Calculations on Sc4AlSnN2 in No. 187 with r²SCAN yield a modulus of rigidity of 82.6 GPa, a Young's modulus (Y) of 200 GPa, a Poisson's ratio ν of 0.21, a crystal density of 4.44 g/cc, a K of 115 GPa and a universal anisotropy index (5G_V/G_R + K_V/K_R − 6) of 0.01.